Calculated properties

When the Zn$_{\mathrm{Al}}$–Li$_{\mathrm{Al}}$ center in aluminum nitride (charge -1, spin 1, about Cs symmetry, nucleus: N with 3 Al at 1.85 to 1.86 Å and 1 Zn at 2.04 Å, 5.19 Å from the atom with the most spin) is calculated with r2SCAN on HSE06 geometries, the ¹⁴N nuclear quadrupole coupling constant is 1.20 MHz and the site spin magnetisation (Voronoi-cell integration) is 0.102 electrons.